Calculations on Si/Ti-terminated Ti5Si3(0001) with one Si atom 2.6 Å below the surface replaced by Hf with rev-vdW-DF2 yield a vertical position of Hf above the clean surface's outermost atoms of -2.52 Å, an off-center displacement of Hf of 0.20 Å, a nearest-neighbor Hf–Ti distance of 2.66 Å, a nearest-neighbor Hf–Si distance of 2.79 Å, a Bader charge on Hf of -0.45 e and a maximum relaxation distance of any host atom of 0.26 Å.